[r2SCAN+rVV10 on r2SCAN geometries] an extra Co atom in amorphous Y2Si2O7, charge +2, Fermi level at mid-gap, mean over cells' lowest sites (remark: not checked against measurements; a learned potential made the glass): formation energy in the Co-rich limit (bulk Co reference) = 1.14 eV, solution energy (atomic Co reference) = -3.75 eV
[TASK] an N vacancy near the interface of Si3N4 on the polar faces of GaN, 6.0 Å into the GaN from interface 2, the N face, (000-1), of GaN against Si3N4 (remark: one site in one model; the same calculation in HSE06 missed its lab check): Fermi level position above the GaN VBM where the stable charge state changes between +1 and 0 = 2.66 eV, Fermi level position above the GaN VBM where the stable charge state changes between 0 and -1 = 2.74 eV
[RPBE//r2SCAN+rVV10] clean Si(111)-2×2 with adatoms, reaction GeCl4(g) → GeCl3* + Cl* (dissociative adsorption; GeCl3 goes to the Si rest atom and Cl to the Si adatom) at an adatom and the nearest rest atom (bare Si and bare Si), 1.54 nm² cell (remark: not checked against measurements): energy of adsorption of the unreacted species (exothermic taken as negative) = 0.22 eV, energy of reaction from isolated reactants to product = -2.01 eV
[RPBE on rescaled r2SCAN geometries] cubic purple plague (space group #225), isolated [100] nanowire with a diameter of 0.48 nm, made, 6 atoms/cell, cell formula Al4Au2 (remark: this method missed its lab check on elements' work functions): work function = 3.96 eV